Calculated properties

Within DFT-r2SCAN, a substitutional vanadium impurity at the Te site in a sheet of Te2SeO7 (1 in every 8 substituted) is found to have a total spin magnetic moment of the cell of 1 μB and a largest local magnetic moment (spin contribution) of 0.775 μB.
Within r2SCAN+rVV10, a substitutional Cu impurity at the Cd site (site 3 of 4) in trigonal Cd4HgZnSe6 in P3m1, no. 156 (1 in every 16 substituted) (remark: doubtful: the moment doesn't fit the electron count, so bands are partly filled on this k-mesh) is found to have a total spin magnetic moment of the cell of 0.556 μB and a largest local magnetic moment (spin contribution) of 0.180 μB.
A substitutional Si impurity at the N site (site 1 of 7) in rhombohedral Ga6AlN7 in R3m, no. 160 (4.76% Si doping) was studied in SCAN (remark: doubtful: the moment doesn't fit the electron count, so bands are partly filled on this k-mesh), where its total spin magnetic moment of the cell equals 0.750 μB and its largest local magnetic moment (spin contribution) equals 0.143 μB.
Mn substituting for Cu in Y3CuGeSe7 in P63 (1 in 4) was studied in DFT-PBEsol (remark: doubtful: the moment doesn't fit the electron count, so bands are partly filled on this k-mesh), where its total spin magnetic moment of the cell equals 4.5 μB and its largest local magnetic moment (spin contribution) equals 3.934 μB.
Within DFT-r2SCAN, a substitutional Al impurity at the Cu site in a sheet of Cu2CrSe4 (1 in every 8 substituted) is found to have a total spin magnetic moment of the cell of 2 μB and a largest local magnetic moment (spin contribution) of 1.530 μB.
A substitutional Mg impurity at the Ti site in tetragonal BTO in P4mm, no. 99 (25% Mg doping) was studied in DD-r2SCANH (remark: doubtful), where its total spin magnetic moment of the cell equals 0.250 μB and its largest local magnetic moment (spin contribution) equals 0.046 μB.
Within DFT-PBEsol, a neutral vacancy on the Ge sublattice (site 5 of 5) in trigonal Sn4Ge5Si7 in P3m1, no. 156 (48-atom simulation cell) (remark: doubtful) is found to have a total spin magnetic moment of the cell of 0.444 μB and a largest local magnetic moment (spin contribution) of 0.081 μB.
Within DFT-r2SCAN, a substitutional Ge impurity at the N site in trigonal CsNO2 (cesium nitrite) in P3121, no. 152 (5.56% Ge doping) is found to have a total spin magnetic moment of the cell of 1 μB and a largest local magnetic moment (spin contribution) of 0.234 μB.
Within DFT (LDA), a substitutional Hg impurity at the Al site in tetragonal Al2CS in P-4m2, no. 115 (1 in every 16 substituted) (remark: doubtful) is found to have a total spin magnetic moment of the cell of 0.000 μB and a largest local magnetic moment (spin contribution) of 0.000 μB.
Within OFR2, a neutral Hf vacancy in HfTiSnS6 in P3m1 (36-atom cell) (remark: doubtful: the moment doesn't fit the electron count, so bands are partly filled on this k-mesh) is found to have a total spin magnetic moment of the cell of 0.698 μB and a largest local magnetic moment (spin contribution) of 0.180 μB.
A substitutional Ga impurity at the Cd site in tetragonal CdSnZn2Te4 in I-4, no. 82 (1 in every 4 substituted) was studied in DFT-r2SCAN (remark: doubtful), where its total spin magnetic moment of the cell equals 0.500 μB and its largest local magnetic moment (spin contribution) equals 0.122 μB.
Within DFT-r2SCAN, Na substituting for Ba (site 1 of 3) in Ba5Ta4O15 in P-3m1 (1 in 5) (remark: doubtful) is found to have a total spin magnetic moment of the cell of 0.998 μB.
A neutral vacancy on the Pu sublattice in rhombohedral PuO in R-3m, no. 166 (28-atom simulation cell) was studied in DFT-HSE06, where its total spin magnetic moment of the cell equals 6.003 μB and its largest local magnetic moment (spin contribution) equals 4.551 μB.
Within DFT-PBEsol, a substitutional Ru impurity at the Co site (4-fold site) in tetragonal YCo2P2 in P4/nmm, no. 129 (1 in every 16 substituted) (remark: doubtful) is found to have a total spin magnetic moment of the cell of 1.28 μB.
Within DFT-r2SCAN, a substitutional Ge impurity at the P site in monoclinic H2MnPCO6 in C2/m, no. 12 (1 in every 4 substituted) is found to have a total spin magnetic moment of the cell of 19 μB and a largest local magnetic moment (spin contribution) of 4.319 μB.
Within DFT-r2SCAN, a neutral vacancy on the Se sublattice in orthorhombic Sr3SSe2 in Immm, no. 71 (30-atom simulation cell) is found to have a total spin magnetic moment of the cell of 0.002 μB and a largest local magnetic moment (spin contribution) of 0.000 μB.